Simulation summary

## LiIn2Al2As3Te2 (I-4m2)
r2SCAN+rVV10 results
volumetric mass density: 4.67 g/cc
energy above the convex hull of competing phases: 35 meV atom⁻¹
energy of cohesion: 3.44 eV atom⁻¹

## Li₃SF (Pm3̄m)
DFT-HSE06 results
theoretical bandgap: 5.74 eV

## Li2MoTe2 (R-3c)
r2SCAN+rVV10 results
volumetric mass density: 4.99 g/cc
energy above the convex hull of competing phases: 110 meV atom⁻¹
energy of cohesion: 3.56 eV atom⁻¹

## Ca₂In₂O₅(141) surface (Pnma)
DFT-r2SCAN results
E_surf: 1.26 J/m2

## Mg₄Zn₃O₇ (C2/m)
DFT-r2SCAN results
shear modulus G: 105 GPa
Young's modulus: 263 GPa

## periclase (MgO)
r2SCAN+rVV10 results
hole effective mass in the lightest direction: 2.22 m₀
mh* along the heaviest direction: 2.22 m₀
magnitude of the exchange splitting of the valence band edge: 0.00 eV
splitting between the top two valence bands at the VBM: 0.00 eV

## FeNi₂₄Ga₄Si₃ (Pm3̄m)
DFT-r2SCAN results
total magnetic moment per atom: 0.34 μB/atom

## SrGa₄O₇ (C2/c)
DFT-HSE06 results
theoretical bandgap: 4.36 eV